r²SCAN run on La₃Pt₈Au (R3m) finished: ΔHf = -1.03 eV/atom
a fit to the RPA's screening (on r2SCAN's bands) run on AgAlSiTe₄ (I4̄) finished: inverse screening length μ = 1.17 Å⁻¹
PBEsol run on YZr4N6 (Cmcm) finished: D_calc = 6.51 g/cc, decomposition energy (negative if stable) = -21 meV per atom, DOS at the Fermi level = 0.11 per eV per atom
r2SCAN for the defects, against the other code's G0W0 band edges run on ordered Sr₀.₇₅Ca₀.₂₅O (Pm3̄m) finished: p-type Fermi-level pinning energy relative to the G₀W₀ valence band maximum = 0.86 eV, n-type doping limit below the G0W0 CBM = 0.91 eV
RPBE run on AgAl₂ (I4/mcm) finished: Ead of O using RPBE = -1.332 eV
r²SCAN run on HfV2Ga4 (I4/mmm) finished: ΔHf = -0.44 eV/atom
r2SCAN+rVV10 run on Pd4PbGeAs2 (Imm2) finished: ΔHf = -0.36 eV/atom
r²SCAN run on MgIrIn₄ (I4/mcm) finished: V/N = 21.7 A^3/atom
HSE06 run on BWO (C2/m) finished: calculated Eg^dir = 3.40 eV
r²SCAN run on Tl3WO7 (Cmcm) finished: ΔHf = -1.33 eV/atom
r²SCAN run on Y₁₆PdAl₁₅O₄₈ (11̄1) (P1̄) finished: γ_surf = 1.61 J m⁻²
r²SCAN run on PaRu2Al (P4/mmm) finished: net magnetization = 0.00 Bohr magnetons per atom